MACE-MPA-0 (machine-learned potential) gives MgPd5As in P4/mmm a formation energy of -0.51 eV per atom. r²SCAN predicts that NaLi3Br4 in Pm-3m has a shear modulus (VRH average) of 17.25 GPa, a Hill-averaged Young's modulus of 42.50 GPa, a max. Γ phonon freq. (computed cell) of 213.2 1/cm, a formation energy referenced to the Fm-3m phases of NaBr and LiBr of 21.38 meV atom⁻¹, a Poisson's ratio from the Hill-averaged bulk and shear moduli of 0.232 and a longitudinal wave velocity of the polycrystalline aggregate of 3.830 km s⁻¹. GGA-PBEsol predicts that Mg2SSe in R-3m has an atomic volume of 18.8 Å3/atom. HSE gives Mg4Al3GaAs4O4 in P1 a formation energy of -1.50 eV per atom. rSCAN predicts that BaSrMg in F-43m has a formation energy of 0.13 eV per atom. TM gives Si4GeC3 in P-43m a density of electronic states g(E) within roughly 0.4 eV on either side of the Fermi level of 0.188 states/eV per atom and a formation energy referenced to the F-43m phases of SiC and SiGe of 395.3 meV atom⁻¹. r2SCANh gives KAgO2 in C2/c a calculated smallest direct gap of 2.725 eV. r²SCAN predicts that SiC (carborundum) in I212121 (+0.5% biaxial strain in the (001) plane) has a lattice parameter a of 4.400 Å, a cell parameter along the b axis of 4.499 Å, a lattice constant c of 8.934 Å, a D_calc of 3.012 g/cc, a mean nearest-neighbour distance of 1.806 Å and a shortest Si–neighbor distance in the first coordination shell of 1.920 Å. Experimentally, unstrained SiC (2H, P63mc) has a density of 3.214 g/cm³. SevenNet-0 (machine-learned potential) gives Ba4MgZn in P4/mmm an atomic volume of 45.9 Å3/atom. vdW-DF-cx predicts that CuSnAsTe in R3m has a density of electronic states g(E) within roughly 0.2 eV on either side of the Fermi level of 0.222 states/eV per atom and a Fermi velocity averaged over the Fermi surface of 4.540 10⁵ m/s. r²SCAN gives MnFe2Al3 in Cmmm a lattice parameter a of 3.776 Å, a cell parameter along the b axis of 11.42 Å, a lattice constant c of 3.655 Å, a D_calc of 5.216 g/cc and a mean nearest-neighbour distance of 2.620 Å. GGA-PBEsol gives InSiCN in P3m1 a direction-averaged hole mass mh (harmonic mean) of 0.531 m0, a shear modulus (VRH average) of 99.23 GPa, a Hill-averaged Young's modulus of 249.9 GPa, an elastic stiffness constant C11 of 312.7 GPa and an elastic stiffness constant C12 of 97.21 GPa. r²SCAN gives In3Se2SF3 in R32 a conduction-band effective mass of 0.18 m0. PET-OMAD-S (machine-learned potential) gives MgTi5 in P-6m2 (at 10 GPa) an atomic volume of 15.9 Å3/atom. MACE-MPA-0 (machine-learned potential) gives Ca8N2Bi2TeSe in Amm2 a softest optical mode frequency at q = 0 (negative if unstable) of 58.35 1/cm. HSE predicts that WMo3 in Cmmm has an atomic volume of 15.5 Å3/atom. mBJ predicts that AlAsO4 (aluminium arsenate) in Fd-3m has a calculated bandgap energy of 4.85 eV. GGA-PBEsol gives Ba4MgTe5 in R-3m an elastic-constant Debye temperature TD of 171.9 K. PET-OMat-S (machine-learned potential) gives WZn2Ga in P4/mmm a bulk elastic modulus of 140 GPa. r²SCAN predicts that AlGa3S4 in C2 has a S-site bond length averaged over the 4 nearest neighbours of 2.506 Å. rVV10 gives Rh3P3I5F in P31m a bulk elastic modulus of 40 GPa. DSH predicts that RbInS2 in I-4m2 (on the lattice of KInS2) has a calculated smallest direct gap of 3.683 eV. AM05 predicts that Sr2Ca4Te3Se3 in C2/m (remark: doubtful: it includes the strain energy of another functional's geometry) has a formation energy referenced to the Immm phases of SrCa2Te3 and SrCa2Se3 of 22.64 meV atom⁻¹. GGA-PBEsol gives Ti2TaCu in P4/mmm a formation energy of -0.02 eV per atom. r²SCAN gives Al4N2PAs in Pm (remark: without LO-TO splitting) a maximum zone-center phonon frequency (no LO-TO splitting) of 664 1/cm. GGA-PBEsol predicts that MgHfIrGa in F-43m has an atomic volume of 16.0 Å3/atom. PBEsol+D3(BJ) predicts that Be4CdSSe4 in Imm2 has a conduction-band effective mass of 0.25 m0. r²SCAN gives La2O2Se (lanthanum oxyselenide) in P-3m1 (at 1 GPa) a relative volume change of -1.004 %. r²SCAN gives ZnTl2SnSb4 in I-42m (remark: without LO-TO splitting) a maximum zone-center phonon frequency (no LO-TO splitting) of 179 1/cm. r2SCAN+D3(BJ) predicts that Si2Se3S in P21 has a formation energy of -0.59 eV per atom. r²SCAN predicts that Sr2Au3Pb in R-3m has a density of electronic states g(E) within roughly 0.2 eV on either side of the Fermi level of 0.424 states/eV per atom. GGA-PBEsol gives CrGe2 in I4/mmm an elastic-constant Debye temperature TD of 547.0 K.